1. In₂Ga₂AsSb₃ in Cm, no. 8: PET-MAD-S 1.6+D3(BJ) (machine-learned potential) volume 29.7 Å³ per atom
2. rhodium trifluoride (112̄0) in R3̄c, no. 167, slab thickness = 9.8 Å: GGA-PBEsol mean distance to the nearest neighbour 1.944 Å, distance between the film's outermost nuclei 9.400 Å, shortest distance between two atoms 1.872 Å
3. TiTaSi₄ in F222, no. 22, Ti_Ta[0], 36-atom supercell: r²SCAN mean outward shift of the defect site's first shell of neighbours -0.024 Å, largest shift of a host atom 0.048 Å
4. TaNbC₂ (110) in P4/mmm, no. 123, slab thickness = 4.5 Å: GGA-PBEsol surface energy 1.95 J/m²
5. Sn₂STe (010) in Cm, no. 8, slab thickness = 8.5 Å: optB88-vdW computed band gap 0.71 eV
6. MoWReS₅Se, freestanding sheet: LDA (remark: doubtful) density of states within about 0.4 eV of the Fermi level 0.453 states/eV per atom
7. hexagonal diamond Si in P63/mmc, (11-20) surface, 5.7 Å film, hydrogen-capped: GGA-PBEsol distance between the film's outermost nuclei other than H 3.796 Å, shortest distance between two atoms other than H 2.342 Å
8. ullmannite (nickel antimony sulfide), (001)-oriented surface, slab thickness = 8.9 Å: r²SCAN (remark: doubtful: it includes the strain energy of another functional's geometry) surface energy 0.51 J/m²
9. HgTe in P3221, (10-10) surface, 15.1 Å film: PBE+D3(BJ) (remark: doubtful: it includes the strain energy of another functional's geometry) surface energy 0.42 J/m²
10. CuPt-ordered InGaP₂ (112̄0), slab thickness = 8.0 Å: PBE0@PBE computed band gap 2.69 eV [expt.: bulk InGaP2 (CuPt-ordered, R3m): band gap 1.8 eV (298 K, spontaneously ordered sample, approximate value)]
11. SnGe (112̄0) in R3̄m, no. 166, d_slab = 4.4 Å, hydrogen termination: GGA-PBE ionization potential 5.00 eV
12. YSeH in P-6m2, (11-20) surface, 5.7 Å film: LAK (remark: doubtful: it includes the strain energy of another functional's geometry) surface energy 1.15 J/m²